DFT (PBEsol) gives NbPt3 in Pm-3m a lowest optical phonon at the zone centre (negative if imaginary) of 107.3 cm⁻¹.